Computed values

Task: estimate the LDA result for NaIn2LaP2 in P-3m1 (on the lattice of NaLi2LaP2).
Answer: near-Fermi-level density of states (DOS, window half-width ≈ 0.2 eV) 0.397 states/eV per atom

Task: estimate the r²SCAN result for Lu3GeS2 in C2/c, No. 15.
Answer: average volume per atom 21.0 Å^3/atom

Task: estimate the r²SCAN+D3(BJ) result for tetraphosphorus nonasulfide in P2_1/c, No. 14 (remark: doubtful: the k-points may have missed a band edge, or a crossing of bands).
Answer: average electron effective mass 1.48 m_0

Task: estimate the rMS-RPBEl result for hcp elemental tantalum in P6_3/mmc, No. 194.
Answer: computed Eg 0.00 eV
In experiments on Ta (phase not stated), the band gap is 0 eV (a metal, no gap).

Task: estimate the HSE result for Ni3Ag6In2 in C2/m, No. 12.
Answer: E_form 0.10 eV atom⁻¹

Task: estimate the GGA-PBEsol result for Co4Ni4N in I4/mmm, No. 139 (+1.2% uniaxial strain along [001]).
Answer: average volume per atom 10.0 Å^3/atom

Task: estimate the HSE result for Ti3Si5Ge in C2, No. 5 (-2.25% uniaxial strain along [100]).
Answer: computed Eg 0.00 eV

Q: What does r²SCAN give for Cd2Mn2SSe3 in P1?
A: The average volume per atom is 26.1 Å^3/atom.